1. amorphous InGaZnO₄ quenched at 3 K/ps, Zn atom (neighbours O at 1.90, 1.90 and 2.02 Å; nearest metal Zn at 3.00 Å; 1.75 Å from the defect) at an O vacancy (charge +1; the missing O was bonded to 2 In, 1 Ga and 1 Zn; nearest metals Zn at 1.8 Å, In at 2.0 Å, Ga at 2.1 Å, In at 3.1 Å and Ga at 3.6 Å): LAK on r²SCAN geometries (remark: not checked against measurements; a learned potential made the glass; it may ionize in a larger cell; the isotropic part lacks core polarization; this form is never the stable one in HSE06) isotropic ⁶⁷Zn hyperfine coupling 77.0 MHz, principal ⁶⁷Zn hyperfine value (smallest in size) 66.0 MHz, principal ⁶⁷Zn hyperfine value (middle in size) 73.0 MHz, principal ⁶⁷Zn hyperfine value (largest in size) 91.0 MHz